DFT results

[DFT (r2SCAN)] a-GaZnO (Ga:Zn = 2:1), O atom (bonded to 1 Ga and 2 Zn; 2.86 Å from the defect) at an O vacancy holding one H (charge +1; as H on metal; the missing O was bonded to 3 Ga; nearest metals Ga at 1.6 Å, Ga at 2.7 Å, Ga at 3.2 Å, Ga at 3.4 Å and Zn at 3.4 Å) (remark: such values missed their lab check; a learned potential made the glass; the sign means little, as η is near 1): NQCC C_Q for ¹⁷O = 4.85 MHz, asymmetry ηQ of the quadrupole coupling tensor = 0.96